First-principles data

crystal; system; theory; remark; in-plane normal stress of the equally strained bulk along the 4.99 Å lattice vector (positive in tension) [GPa]; in-plane stress perpendicular to the 4.99 Å cell edge in the bulk crystal at the same strain (tensile positive) [GPa]; magnitude of the in-plane shear component of the bulk stress tensor at the same strain (x along the 4.99 Å cell vector) [GPa]; longitudinal surface stress along the 4.99 Å edge of the surface cell (negative if compressive) [N/m]; surface stress perpendicular to the 4.99 Å cell edge (tensile positive) [N/m]; surface shear stress magnitude along the 4.99 Å cell vector [N/m]
free-standing Hf0.5Zr0.5O2 slab (parent phase: antipolar orthorhombic Pbca, orientation: (010), cation layers: 6); bare slab biaxially strained by -1.5%, Hf and Zr on alternating cation planes, indices based on a 10.0 × 5.2 × 5.1 Å unit cell; r²SCAN+rVV10; not checked against measurements; -6.33; -5.82; 0.01; 1.23; -0.36; 0.00